{"formula": "asymmetric 45.0° grain boundary (4 -4 1)/(-1 -14 10) (Σ99) in CsCl-type RuAl", "xc": "r²SCAN + Landauer transport", "remark": "this method missed its lab check on pure metals' clean boundaries", "areal resistance [fΩ m²]": 1.41, "mean electron reflectivity [%]": 65.8, "areal Landauer conductance [×10¹⁵ S/m²]": 0.4654}